According to PBEsol on r2SCAN geometries, the model's 2 Hf atoms bonded to eight O in the amorphous HfO2 in a stack of TaN(001)–amorphous HfO2–TaN(001) junction (remark: atoms' shifts narrowly missed their lab check; one small model of the interface; the shift's zero is unsure by a few tenths of an eV; the frozen core made Hf's shifts 21% too large in test molecules) has an average initial-state Hf 4f chemical shift referenced to the mean peak position in amorphous HfO2 between 3 and 5.5 Å from the metal of 0.10 eV, a min. initial-state Hf 4f BE shift vs. the mean BE in a-HfO2, 3–5.5 Å from the metal of 0.00 eV and a highest initial-state Hf 4f chemical shift referenced to the mean peak position in amorphous HfO2 between 3 and 5.5 Å from the metal of 0.19 eV. At the PBEsol on HSE06 geometries level, the model's 2 Hf atoms bonded to five O in the amorphous HfO2 in a stack of HfO2 on In-terminated InP(001) (remark: atoms' shifts narrowly missed their lab check; one small model of the interface; the frozen core made Hf's shifts 21% too large in test molecules) shows an avg. initial-state Hf 4f CLS vs. mean BE in the a-HfO2 interior of -0.12 eV, a lowest initial-state shift ΔEB of the Hf 4f level relative to its mean in the interior of the amorphous HfO2 of -0.23 eV and a maximum Hf 4f binding-energy shift in the initial-state approximation, referenced to the mean in the amorphous HfO2 interior of -0.01 eV.